Simulation summary

According to DFT (LDA), Ga5IrTi3 [#189] has a D(E) averaged from about 0.2 eV below to about 0.2 eV above E_F of 0.670 states/eV per atom.